Computed values

We ran SevenNet-l3i5 (machine-learned potential) on SrBi2TiO6 [R32] (remark: without LO-TO splitting) and found that its highest phonon wavenumber at q = 0 (without LO–TO splitting) is 697 cm⁻¹. When AgLiSe [P4/mmm] is calculated with PBEsol (remark: without LO-TO splitting), the highest phonon wavenumber at q = 0 (without LO–TO splitting) is 282 cm⁻¹.